DFT results

Compound; Symmetry; Case; Theory; Remark; Result
FeCuO3; R-3; -; PBEsol+SOC; not the ground state; "largest local spin magnetic moment μ_spin 1.875 μB; largest single-atom μ_orb (magnitude) 0.028 μB"
InNiGe; F-43m; (1 1 0) face, 10.4 Å thick layer; PET-OMat-S (machine-learned potential); -; surface energy per unit area 0.84 J/m2
Tl2TiO3; Pnma; (1 0 0) face, 6.3 Å thick layer; hybrid DFT (HSE06); doubtful: the cells may differ in a second way, such as a distortion that only some of them made, so their differences needn't come from the stated change; calculated electronic band gap 3.54 eV
TaNi2P2; P-3m1; (10-11) face, 13.8 Å thick layer; hybrid DFT (HSE06); -; work function φ 4.55 eV
ScInO; R-3m; -; MACE-MPA-0 (machine-learned potential); doubtful: the cell is unstable against strain in DFT; "modulus of rigidity (Hill average) 25.17 GPa; VRH Young's modulus 67.53 GPa; elastic modulus C11 123.1 GPa; elastic modulus C12 69.13 GPa; elastic modulus C13 43.70 GPa; elastic modulus C33 93.41 GPa"
V5Co8; R-3m; -; DFT (PBEsol); -; "elastic modulus C13 137.8 GPa; elastic modulus C33 443.3 GPa; elastic modulus C44 96.61 GPa; largest local spin magnetic moment μ_spin 1.016 μB; isotropic Poisson ratio (VRH) 0.285; longitudinal sound velocity vl (polycrystalline) 7.032 km/s"
L10 CoNi; -; (1 1 0) face, 6.9 Å thick layer; r2SCAN+SOC; -; net spin moment 1.33 μB/atom
SrSn2Te3; Pmc21; (110) surface, 4.0 Å film; hybrid DFT (HSE06); -; calculated minimum direct energy gap 1.825 eV
NaAlPH; P63mc; neutral oxygen in an interstitial position (O_i), supercell size: 72 atoms; DD-r2SCANH; -; "calculated widest band gap in the vicinity of the Fermi level 3.866 eV; calculated HOMO-LUMO gap 3.866 eV"
hcp Au; P63/mmc; Cu substituting for Au, 1 in 36; optB86b-vdW; doubtful: it includes the strain energy of another functional's geometry; substitution energy -0.02 eV
Ba3HfTi2O9; P-3m1; neutral barium vacancy (VBa) (site 2 of 2), supercell size: 30 atoms; DD-r2SCANH; doubtful: a hybrid seldom loses a moment, so this one has probably kept a false state from its start; "calculated widest band gap in the vicinity of the Fermi level 3.189 eV; calculated HOMO-LUMO gap 0.000 eV; total spin moment per cell 0.000 μB; largest local spin magnetic moment μ_spin 0.182 μB"
CdZn3Se2Te2; Cm; (0 1 0) face, 4.2 Å thick layer; DFT (r2SCAN); -; surface energy per unit area 0.25 J/m2
alpha-VIr; Cmmm; (1 0 0) face, 8.6 Å thick layer; DFT (PBEsol); -; surface energy per unit area 3.54 J/m2
Ag4CuAl3; P2/m; (1 1 0) face, 12.3 Å thick layer; DFT (PBEsol); -; density of states N(E) averaged over approximately EF ± 0.2 eV 0.307 states/eV per atom
GdTiO3; Pnma; (100) surface, 5.6 Å film; DFT (PBEsol); -; "density of states N(E) averaged over approximately EF ± 0.2 eV 0.395 states/eV per atom; near-EF spin polarization -94.04 %; largest local spin magnetic moment μ_spin 6.713 μB"
InGaAlSb3; Pm; neutral indium vacancy (VIn) (site 1 of 2), 48-atom simulation cell, with respect to the elemental phases; DFT (PBEsol); doubtful; formation energy 1.52 eV
Al5PAsSb3; R3m; (11-20) face, 6.3 Å thick layer; hybrid DFT (HSE06); -; E_vac − E_CBM 4.82 eV
GdTi2Ir2; Fmmm; -; SevenNet-0 (machine-learned potential); doubtful: it relaxed to a cell whose proportions differ from the given one's by over 8%; bulk elastic modulus 146 GPa
SrRhGa; P4/nmm; (1 0 0) face, 17.4 Å thick layer; hybrid DFT (HSE06); -; calculated electronic band gap 0.00 eV
V10Mn; C2/m; (1 0 0) face, 6.9 Å thick layer; r2SCAN+rVV10; -; surface energy per unit area 3.28 J/m2
InGa4Al3Sb8; R3m; gallium-site lead (PbGa) (site 4 of 4), substitution level 1/16; TM; doubtful: it includes the strain energy of another functional's geometry; substitution energy 1.27 eV
Fe6Co2Pd3Ni; P4mm; cobalt-site copper (CuCo) (site 2 of 2), dopant: Cu, 12.5%; DFT (PBEsol); -; "lattice constant a 2.652 Å; unit-cell edge length c 20.65 Å; mean distance between the dopant and its 13 nearest neighbours 2.570 Å; atomic volume change ΔΩ/Ω0 -0.017 %"
Hf4Nb2TiC7; Imm2; neutral carbon vacancy (VC) (site 6 of 7), 28-atom simulation cell, with respect to the elemental phases; hybrid DFT (HSE06); doubtful: it includes the strain energy of another functional's geometry; formation energy 0.62 eV
Ba2Pt3PdZn4; P-4m2; neutral Zn vacancy (site 3 of 3), 30-atom cell; OFR2; -; density of states N(E) averaged over approximately EF ± 0.4 eV 0.304 states/eV per atom